Simulation summary

[LDA] wurtzite GaN with 8.33% Mg and 8.33% Ge on the cation sublattice, cell and ions relaxed to zero stress, one Ga40Mg4Ge4N48 SQS cell, single ferroelectric domain (remark: not checked against measurements): elastic modulus C11 = 348 GPa, elastic modulus C12 = 133 GPa, elastic modulus C13 = 98 GPa, elastic modulus C33 = 377 GPa, elastic modulus C44 = 91 GPa
[HSE06] wurtzite AlN with 4.17% Zn and 4.17% Zr on the cation sublattice, cell and ions relaxed to zero stress, one Al44Zn2Zr2N48 SQS cell, single ferroelectric domain (remark: not checked against measurements): elastic modulus C11 = 381 GPa, elastic modulus C12 = 142 GPa, elastic modulus C13 = 115 GPa, elastic modulus C33 = 347 GPa, elastic modulus C44 = 114 GPa
[r2SCAN] wurtzite Al0.75Sc0.25N with 4.17% Mg and 4.17% Si on the cation sublattice, cell and ions relaxed to zero stress, one Al32Sc12Si2Mg2N48 SQS cell, single ferroelectric domain (remark: not checked against measurements): elastic modulus C11 = 325 GPa, elastic modulus C12 = 144 GPa, elastic modulus C13 = 125 GPa, elastic modulus C33 = 246 GPa, elastic modulus C44 = 104 GPa
[PBEsol] polar orthorhombic (Pca21) Hf0.5Zr0.5O2 with Ca on 3.12% of the cation sites and compensating vacancies on 1.56% of the O sites, (111) film at +2% biaxial strain, one quasi-random Zr16Hf15CaO63 cell, single domain, axis 1 the long one and 3 along the polarization as counted from fluorite (remark: not checked against measurements): elastic modulus C11 = 291 GPa, elastic modulus C22 = 358 GPa, elastic modulus C33 = 360 GPa, elastic modulus C23 = 115 GPa, elastic modulus C13 = 88 GPa, elastic modulus C12 = 112 GPa
[LDA] scandium-doped ZrO2 in the polar Pca2_1 phase, Sc on 6.25% of cation sites with compensating V_O on 1.56% of O sites, (111) film, -3% biaxial strain, Zr30Sc2O63 SQS cell, single domain, axis 1 = long axis, axis 3 ∥ P (fluorite reference) (remark: not checked against measurements): elastic modulus C11 = 426 GPa, elastic modulus C22 = 400 GPa, elastic modulus C33 = 368 GPa, elastic modulus C23 = 140 GPa, elastic modulus C13 = 166 GPa, elastic modulus C12 = 208 GPa
[r2SCAN+rVV10] polar orthorhombic (Pca21) ZrO2 with Cd on 9.38% of the cation sites and compensating vacancies on 4.69% of the O sites, stress-free, one quasi-random Zr29Cd3O61 cell, single domain, axis 1 the long one and 3 along the polarization as counted from fluorite (remark: not checked against measurements; the polar phase is strongly distorted): elastic modulus C11 = 284 GPa, elastic modulus C22 = 369 GPa, elastic modulus C33 = 369 GPa, elastic modulus C23 = 138 GPa, elastic modulus C13 = 102 GPa, elastic modulus C12 = 130 GPa
[HSE06] Sc-doped wurtzite ZnO with Sc on 4.17% of cation sites and charge-compensating vacancies on 2.08% of cation sites, cell and ions relaxed to zero stress, one Zn45Sc2O48 SQS cell, single ferroelectric domain (remark: not checked against measurements): elastic modulus C11 = 199 GPa, elastic modulus C12 = 113 GPa, elastic modulus C13 = 95 GPa, elastic modulus C33 = 170 GPa, elastic modulus C44 = 42 GPa
[HSE06] wurtzite AlN with 25% Mg and 8.33% W on the cation sublattice, cell and ions relaxed to zero stress, one Al32Mg12W4N48 SQS cell, single ferroelectric domain (remark: not checked against measurements): elastic modulus C11 = 298 GPa, elastic modulus C12 = 118 GPa, elastic modulus C13 = 102 GPa, elastic modulus C33 = 245 GPa, elastic modulus C44 = 93 GPa
[r2SCAN] wurtzite AlN with Ca on 8.33% of the cation sites and Zr on 8.33% of the cation sites, (0001) film at +1% biaxial strain, one quasi-random Al40Ca4Zr4N48 cell, single domain (remark: not checked against measurements): elastic modulus C11 = 314 GPa, elastic modulus C12 = 126 GPa, elastic modulus C13 = 112 GPa, elastic modulus C33 = 266 GPa, elastic modulus C44 = 104 GPa
[PBEsol] Y,Mo-codoped polar orthorhombic ZrO2 (Pca2₁) with 12.5% Y and 6.25% Mo on the cation sites, σ = 0, Zr26Y4Mo2O64 SQS (one configuration), monodomain, direction 1 = longest axis, direction 3 = +P defined from the fluorite structure (remark: not checked against measurements): elastic modulus C11 = 298 GPa, elastic modulus C22 = 332 GPa, elastic modulus C33 = 335 GPa, elastic modulus C23 = 112 GPa, elastic modulus C13 = 93 GPa, elastic modulus C12 = 115 GPa
[LDA] wurtzite GaN with Sc on 50% of the cation sites, (0001) film at -1% biaxial strain, one quasi-random Ga24Sc24N48 cell, single domain (remark: not checked against measurements): elastic modulus C11 = 273 GPa, elastic modulus C12 = 160 GPa, elastic modulus C13 = 139 GPa, elastic modulus C33 = 162 GPa, elastic modulus C44 = 75 GPa
[r2SCAN] wurtzite GaN with 16.7% Ca and 16.7% Zr on the cation sublattice, cell and ions relaxed to zero stress, one Ga32Ca8Zr8N48 SQS cell, single ferroelectric domain (remark: not checked against measurements): elastic modulus C11 = 240 GPa, elastic modulus C12 = 121 GPa, elastic modulus C13 = 108 GPa, elastic modulus C33 = 215 GPa, elastic modulus C44 = 65 GPa